According to DFT (r2SCAN), a random alloy of Co2Fe0.5Ta0.5Ga in Fm-3m has a mean sizes of spin moments in atomic spheres (Co) of 1.18 μB, a mean sizes of spin moments in atomic spheres (Fe) of 3.07 μB and a mean sizes of spin moments in atomic spheres (Ta) of 0.14 μB.

According to r²SCAN+rVV10, a random solid solution of W$_{x}$V$_{1-x}$S$_{2}$ (x = 0.75) in R3m, no. 160 has a mean sizes of spin moments in atomic spheres (V) of 0.41 μB.

At the DFT (r2SCAN) level, a random solid solution of Sc$_{x}$V$_{1-x}$N (x = 0.75) in Fm$\bar{3}$m, no. 225 shows a mean sizes of spin moments in atomic spheres (V) of 1.23 μB.

According to r²SCAN+rVV10, a random solid solution of Al$_{x}$V$_{1-x}$Sb (x = 0.733) in F$\bar{4}$3m, no. 216 has a mean sizes of spin moments in atomic spheres (V) of 2.08 μB and a mean sizes of spin moments in atomic spheres (Sb) of 0.05 μB.

According to DFT (r2SCAN), a random solid solution of Ni$_{1.5}$Fe$_{1.5}$P in I$\bar{4}$, no. 82 has a mean sizes of spin moments in atomic spheres (Ni) of 0.19 μB and a mean sizes of spin moments in atomic spheres (Fe) of 2.46 μB.

According to DFT (r2SCAN), a random solid solution of Al$_{x}$Mo$_{1-x}$P (x = 0.625) in F$\bar{4}$3m, no. 216 (remark: The cell didn't keep the structure that is given, since its atoms lie 0.36 Å (rms) from their sites, so its values are those of a distorted form) has a mean sizes of spin moments in atomic spheres (Mo) of 0.19 μB.

At the r²SCAN+rVV10 level, a random alloy of Hf0.619W0.381Se2 in P-3m1 shows a mean sizes of spin moments in atomic spheres (W) of 0.36 μB.

According to DFT (r2SCAN), a random alloy of Cu2Cd0.75Co0.25SnS4 in I-42m has a mean sizes of spin moments in atomic spheres (Co) of 2.28 μB.

At the DFT (r2SCAN) level, a random solid solution of Fe$_{x}$Co$_{1-x}$Ti$_{2}$S$_{4}$ (x = 0.267) in C2/m, no. 12 shows a mean sizes of spin moments in atomic spheres (Co) of 1.83 μB, a mean sizes of spin moments in atomic spheres (Fe) of 3.02 μB and a mean sizes of spin moments in atomic spheres (Ti) of 0.30 μB.

At the DFT (r2SCAN) level, a random solid solution of Zr$_{x}$Ru$_{1-x}$O$_{2}$ (x = 0.938) in P2$_{1}$/c, no. 14 shows a mean sizes of spin moments in atomic spheres (Ru) of 1.11 μB.

At the r²SCAN+U level, a random solid solution of Mg$_{x}$Mn$_{1-x}$V$_{2}$O$_{4}$ (x = 0.25) in I4$_{1}$/a, no. 88 shows a mean sizes of spin moments in atomic spheres (Mn) of 4.02 μB and a mean sizes of spin moments in atomic spheres (V) of 1.51 μB.

According to DFT (r2SCAN), a random alloy of Co2MnGa0.25Sb0.75 in Fm-3m has a mean sizes of spin moments in atomic spheres (Co) of 1.16 μB, a mean sizes of spin moments in atomic spheres (Mn) of 3.42 μB and a mean sizes of spin moments in atomic spheres (Ga) of 0.07 μB.